First-principles data

Within HSE06+D3, indium monosulfide (P63/mmc) (at 8 GPa) is found to have a computed band-gap energy of 1.84 eV. Experimentally, InS (orthorhombic, Pnnm) at ambient pressure has a band gap of 2.07 eV (4.2 K).